formula, space group, case, functional, remark, thermopower at 600 K for a doping level of 1e+18 cm⁻³ [μV/K], thermopower at 600 K for a doping level of 1e+19 cm⁻³ [μV/K], thermopower at 600 K for a doping level of 1e+20 cm⁻³ [μV/K], thermopower at 600 K for a doping level of 1e+21 cm⁻³ [μV/K]
Ba4SbPO, "I4mm, No. 107", holes in the valence band, r²SCAN+SOC, "The undoped crystal's own electrons and holes change the coefficient by 10 μV/K or more up to 10¹⁸ per cm³ at 900 K, and the second set's often at heavier doping and lower temperature too. Those values hang on the gap, and on giving electrons and holes the same relaxation time. r2SCAN usually makes a gap too narrow. HSE06 gives these bands a gap of 1.07 eV", 498, 304, 144, 76